Simulation summary

PBEsol+DMFT predicts that Nb3Ni [Pm-3n, #223] has a long-time d-shell moment in the paramagnet (maximum over sites) of 0.108 Bohr magnetons, a largest instantaneous d-electron local moment of 1.744 Bohr magnetons and a quasiparticle mass enhancement of 1.206.